r2SCAN meta-GGA predicts that Al replacing Si at the coincidence interface between tetragonal MoSi<sub>2</sub> (110) and β-phase Si<sub>3</sub>N<sub>4</sub> (0001) (most compressed Si site, solute density 1/0.53 nm⁻², coincidence cell 3:1, twist 29.9°, ε(Si<sub>3</sub>N<sub>4</sub>) = 3.1%, 2.8%) (remark: not checked against measurements; an idealized interface, with no sites tried inside the Si3N4) has a segregation energy relative to a substitutional site in bulk MoSi<sub>2</sub> (negative = favorable segregation) of -0.08 eV.
r2SCAN meta-GGA gives Cl substituting for Si at the coincidence interface of tetragonal MoSi2(110) with bcc Ta(110) (one solute atom per 1.06 nm², matched at 3:7 surface cells, rotated by 24.7°, Ta strained by 1.4% and -3.1%) (remark: not checked against measurements; an idealized interface, with no sites tried inside the Ta) a ΔE<sub>seg</sub> for the lowest-energy segregation site, bulk MoSi<sub>2</sub> substitutional reference (negative = attractive) of -1.45 eV.
RPBE gives Mn on the Si site at the coincidence interface between tetragonal MoSi<sub>2</sub>(110) and N-terminated TiN(111) (one solute atom per 0.71 nm², with TiN strained 0.9% and 0.6% to fit a 4:9 surface-cell match at 0.1° rotation) (remark: not checked against measurements; an idealized interface, with no sites tried inside the TiN; the solute relaxes over 1 Å off that site) a ΔE<sub>seg</sub> for the lowest-energy segregation site, bulk MoSi<sub>2</sub> substitutional reference (negative = attractive) of -1.40 eV.
DFT (PBEsol) gives Ru substitution for Mo at the (114)[1-10] symmetric tilt GB in C11b-type MoSi<sub>2</sub> (area per solute atom of 0.81 nm²) (remark: not checked against measurements) a ΔE<sub>seg</sub> for the lowest-energy segregation site, bulk MoSi<sub>2</sub> substitutional reference (negative = attractive) of -1.02 eV.